Simulation summary

The reaction Si-C + HF → Si-F + H-C of one molecule with one Si-C bond in hydrogenated a-SiC containing 42 atom % H (Si40C44H60 supercell) (at one 1.9 Å bond picked for a low transition state, with the attacked Si bonded to 4 C, and the leaving C to 4 Si at angles of 84°, 104° and 136° to the bond, at the transition state) was studied in r²SCAN+rVV10 (remark: the glass is a bond-switching model), where its magnitude of the imaginary frequency with all other glass atoms fixed equals 169 cm^-1, its r(Si_attacked–C_leaving) equals 2.12 Å, its d(Si–F) between the attacked atom and the F from the molecule equals 2.20 Å, its distance between the attacking molecule's fluorine and the transferring hydrogen equals 1.41 Å and its distance between the leaving C and the transferred H equals 1.20 Å.